Within mBJ, MgZnMo₂O₈ (space group #3) (sheared by +1.5% between the [010] and [001] axes) is found to have a calculated band gap Eg of 3.1 eV.
Within vdW-DF-cx, La₄Pd₃Li (space group #25) is found to have a DOS within ~0.2 eV of EF of 0.958 states/eV per atom.
Within rVV10, C₁₆H₁₁BrO (space group #14) (1 GPa) is found to have a directionally averaged hole effective mass (harmonic mean) of 3.376 mₑ.
Within MS2, Hf₃S₂Se₂Te₂ (space group #156) (sheared by +5.4% between the [11̄00] and [0001] axes) is found to have a DOS within ~0.2 eV of EF of 0.208 states/eV per atom.
Within HSE06, V₂Pd₃Pt₃ (space group #47) is found to have a DOS within ~0.2 eV of EF of 0.427 states/eV per atom, a spin polarization near EF of 29.62 % and a highest spin magnetic moment among all atomic sites of 1.628 μ_B.
Within PET-MAD-S 1.6 (machine-learned potential), Ti₂CuAl (space group #47) (4 GPa) is found to have a V/N of 14 Å^3/atom.
Ga₃N₂P (space group #36) was studied in mBJ, where its directionally averaged hole effective mass (harmonic mean) equals 0.529 mₑ.
Ni₂CuAl (space group #123) was studied in r2SCAN+SOC, where its DOS within ~0.2 eV of EF equals 0.258 states/eV per atom.
Within r2SCAN, YSc₂In₂N₅ (space group #160) (uniaxial [0001] strain of +0.75%) is found to have a length of lattice vector a of 3.305 Å, a lattice parameter c of 40.04 Å, a density ρ of 6.291 g/cm^3, a mean nearest-neighbor separation of 2.308 Å, a shortest Sc nearest-neighbour distance of 2.271 Å and a maximum first-shell Sc–neighbour separation r_max of 2.316 Å.
Within r2SCAN, La4Au3Ag (space group Pmm2) is found to have a min. optical phonon freq. at Γ (imag. as negative) of 19.90 cm^-1.
RbAg₃Cl₆ (space group #65) was studied in WC (remark: doubtful: it includes the strain energy of another functional's geometry), where its E_form equals -0.8 eV atom⁻¹.
Within PBEsol, PbHg₃Te₄ (space group #6) is found to have a V/N of 37 Å^3/atom.
CdPd₂Zn (space group #225) was studied in PBEsol, where its DOS within ~0.2 eV of EF equals 0.409 states/eV per atom, its average Fermi velocity equals 7.806 10⁵ m/s, its stiffness matrix element C11 equals 138.3 GPa, its stiffness matrix element C12 equals 154.3 GPa and its stiffness matrix element C44 equals 62.48 GPa.
Within PBEsol, TiMnCoPt (space group #47) is found to have an E_form of -0.5 eV atom⁻¹.
Within WC, Nb₅Ru (space group #123) is found to have a DOS within ~0.2 eV of EF of 0.767 states/eV per atom.
Y₂Mn₂Ga₂Ge (space group #12) was studied in PBEsol, where its V/N equals 18 Å^3/atom.
HfZrTiNi₄As₃P (space group #6) ((001) in-plane biaxial strain of +1%) was studied in r2SCAN, where its maximum first-shell As–neighbour separation r_max equals 2.784 Å and its out-of-plane strain normal to (001) equals -0.743 %.
SnPt₂Se₆ (space group #12) (uniaxial [010] strain of +1%) was studied in r2SCAN+D3(BJ), where its V/N equals 23 Å^3/atom.
Within PBEsol, LiYbCd (space group #187) is found to have a DOS within ~0.2 eV of EF of 0.739 states/eV per atom.
Within HSE06, ZrRuSi (space group #11) is found to have a calculated band gap Eg of 0.0 eV. In the lab, ZrRuSi (Fe2P type, P-62m) shows a band gap of 0 eV (a metal, no gap).
Within CHGNet 0.3.0 (machine-learned potential), Ta₅Se₄ (space group #87) is found to have a stiffness matrix element C44 of 12.70 GPa, a Poisson's ratio (Hill) of 0.404, a polycrystalline longitudinal sound velocity of 2.515 km/s, an aggregate shear-wave velocity VS of 1.008 km/s and a ΘD (elastic) of 126.0 K.
GeSb₂ (space group #55) was studied in LDA, where its DOS within ~0.4 eV of EF equals 0.133 states/eV per atom.
Within PET-MAD-S 1.6 (machine-learned potential), In₅AlSb₆ (space group #21) is found to have a min. optical phonon freq. at Γ (imag. as negative) of 42.30 cm^-1.
Cs₂LiRhF₆ (space group #164) was studied in SevenNet-l3i5 (machine-learned potential), where its V/N equals 18 Å^3/atom.
NpAl3 (space group Pm-3m) was studied in SCAN+rVV10 (remark: not the ground state), where its V/N equals 19 Å^3/atom.
HfFeRhIn (space group #216) was studied in MACE-MPA-0 (machine-learned potential) (remark: without LO-TO splitting), where its highest optical phonon frequency at Γ equals 180 cm^-1.
Hf₅Ru₃ (space group #123) was studied in PET-OMAD-S (machine-learned potential), where its E_form equals -0.5 eV atom⁻¹.
Within PBEsol, Sn₆GeC₅ (space group #156) is found to have an E_form of 0.9 eV atom⁻¹.
Within GAM, Ta3Nb2Rh (space group P4/mmm) (+1.5% biaxial strain in the (001) plane, other dimensions held) is found to have a DOS within ~0.2 eV of EF of 0.901 states/eV per atom.
Within LDA, Cu₂CrSiSe₄ (space group #121) (remark: doubtful: it includes the strain energy of another functional's geometry) is found to have an E_form of -0.1 eV atom⁻¹.
Rh₄PtSi₂ (space group #166) was studied in HSE06, where its min. optical phonon freq. at Γ (imag. as negative) equals 125.4 cm^-1.
WAl₁₂ (space group #204) was studied in HSE03, where its DOS within ~0.4 eV of EF equals 0.278 states/eV per atom.